First-principles data

L10 IrMn in P4/mmm, +2.25% uniaxial strain along [001], other dimensions held
functional: r²SCAN
magnetic moment: 0.0 μB/atom

NiSnO3 (nickel stannate) in R3c
functional: LDA
remark: not the ground state
magnetic moment: 0.4 μB/atom

VMo2C in P6_3/mmc
functional: HSE06
magnetic moment: 0.2 μB/atom

MnSrBaTeO6 in F-43m
functional: BEEF-vdW
remark: not the ground state
magnetic moment: 0.5 μB/atom